amorphous-phase GeS2, reaction S-S + CH3OH → S-OCH3 + H-S of one molecule with one S-S bond, at one 2.06 Å bond picked for a low transition state, with the attacked S bonded to 1 S and 1 Ge, and the leaving S to 1 S and 1 Ge at an angle of 100° to the bond, before the molecule comes by r2SCAN+rVV10 (remark: a learned potential made the glass) => QTAIM charge of the attacked S center -0.32 e, leaving S Bader charge -0.31 e